DFT results

compound; system; theory; remark; result
V_O defect in the interface region of Al2O3 on GaN(0001); GaN(000-1)/a-Al2O3, N face, interface 2, 2.9 Å into a-Al2O3, site coordinated by 3 Al; DFT-HSE06; "one site in one model; a metastable level; this method missed its lab check"; "trap energy ET − Ev in GaN band-edge reference, vertical transition +1 → 0 2.65 eV; relaxation energy after the vertical transition from charge +1 to 0 1.35 eV; trap energy ET − Ev in GaN band-edge reference, vertical transition 0 → +1 0.07 eV; relaxation energy after the vertical transition from charge 0 to +1 1.24 eV; total mass-weighted displacement, +1/0 1.8 amu^½ Å"
O vacancy near the interface of a SiO2 layer on the polar faces of GaN; GaN(0001)/a-SiO2, Ga face, interface 1, 5.8 Å into a-SiO2, site coordinated by 2 Si; DFT-HSE06; "one site in one model; a metastable level; includes a wider rearrangement of the stack; not converged with the cell's size; this method missed its lab check; includes rebonding"; "trap energy ET − Ev in GaN band-edge reference, vertical transition +1 → +2 0.31 eV; relaxation energy after the vertical transition from charge +1 to +2 2.83 eV; total mass-weighted displacement, +2/+1 31.2 amu^½ Å"
a Ga dangling bond (backed by three N) near the interface of Si3N4 on the polar faces of GaN; 0.6 Å into the GaN from interface 1, the Ga face, (0001), of GaN against Si3N4; DFT-HSE06; "one site in one model; a metastable level; this method failed its lab check on Si and SiC"; "trap energy ET − Ev in GaN band-edge reference, vertical transition 0 → +1 1.46 eV; relaxation energy after the vertical transition from charge 0 to +1 1.19 eV; total mass-weighted displacement, +1/0 4.3 amu^½ Å"